Q: What does CCSD(T)//ωB97X-D3(BJ) give for the gas-phase dissociative electron attachment e⁻ + HfCp(OH)2 → Hf(OH)2⁻ + Cp (remark: not checked against measurements)?
A: The thermochemical threshold energy at 0 K is 3.97 eV.

Task: estimate the ωB97M-V//ωB97X-D3(BJ) result for the gas-phase ion-pair formation e⁻ + MgCp(SiH3) → Mg(SiH3)⁺ + Cp⁻ + e⁻ (remark: not checked against measurements).
Answer: thermochemical threshold energy at 0 K 8.25 eV